Simulation summary

Compound & Symmetry & Case & Method & Remark & Result \\
\hline
LiTaRuSi & F$\bar{4}$3m, #216 & - & PBEsol & without LO-TO splitting & top zone-centre optical mode 473 cm^-1 \\
ordered Mg$_{0.25}$Hg$_{0.5}$Zn$_{0.25}$Te & P$\bar{4}$m2, #115 & under uniaxial strain of +1% in the [001] direction & HSE06 & - & calculated lowest direct band-gap energy E$_{dir}$ 1.103 eV; hole effective mass (harmonic mean over directions) 0.188 m₀; strain energy per atom 0.296 meV per atom; applied uniaxial stress (σ > 0 for tension) 0.289 GPa \\
CdAuSn & F-43m & - & r2SCAN & - & density of electronic states g(E) within roughly 0.2 eV on either side of the Fermi level 0.303 states/eV per atom; Fermi-surface average of v$_{F}$ 11.26 10⁵ m/s \\
NiAuSb$_{4}$ & P4/mmm, #123 & - & LDA & - & calculated E$_{gap}$ 0.00 eV \\
Ca4NiSe5 & R-3m & - & PBEsol & - & formation energy -1.57 eV per atom \\
Ag2Ni & P-3m1 & - & LDA & - & density of electronic states g(E) within roughly 0.2 eV on either side of the Fermi level 0.713 states/eV per atom; Fermi-surface average of v$_{F}$ 4.298 10⁵ m/s \\
ordered Mg$_{0.25}$Cd$_{0.75}$Te$_{0.25}$Se$_{0.75}$ & R3m, #160 & - & r2SCAN & - & formation energy -0.86 eV per atom \\
Sn$_{2}$BiAsSe$_{2}$S$_{3}$ & Cm, #8 & - & PET-OMat-S (machine-learned potential) & - & formation energy -0.28 eV per atom \\
β-Zn$_{2}$V$_{2}$O$_{7}$ & - & +3.6% [010]/[100] shear strain & GLLB-SC & doubtful: the cells may differ in a second way, such as a distortion that only some of them made, so their differences needn't come from the stated change & electron effective mass 2.32 m₀ \\
ErPS$_{4}$ & I4$_{1}$/amd, #141 & - & HISS & - & largest local magnetic moment (spin contribution) 2.994 μB \\
Gd$_{2}$CN$_{2}$O$_{2}$ & P$\bar{3}$m1, #164 & - & PBEsol+SOC & - & hole effective mass (harmonic mean over directions) 2.737 m₀; largest local magnetic moment (spin contribution) 6.738 μB; maximum absolute m$_{orb}$ over all atomic sites 0.015 μB \\
ordered Au$_{2}$Al$_{0.5}$Ga$_{0.5}$ & Pmc2$_{1}$, #26 & - & HSE06 & - & density of electronic states g(E) within roughly 0.4 eV on either side of the Fermi level 0.195 states/eV per atom \\
EuNiSnGe$_{2}$ & I4mm, #107 & - & PBEsol+SOC & - & calculated E$_{gap}$ 0.00 eV \\
La$_{2}$CoAlO$_{6}$ & R$\bar{3}$, #148 & - & PBEsol & - & lowest Γ-point phonon frequency excluding acoustic modes (imaginary reported as negative) 55.05 cm^-1 \\
ordered PbS$_{0.625}$Se$_{0.125}$Te$_{0.25}$ & P2/m, #10 & under uniaxial strain of +4.5% in the [001] direction & PBEsol & - & strain energy per atom 8.383 meV per atom; applied uniaxial stress (σ > 0 for tension) 2.307 GPa \\
VRuCoGa & P4mm & - & RPA@PBEsol & doubtful: it includes the strain energy of another functional's geometry & formation energy -0.33 eV per atom \\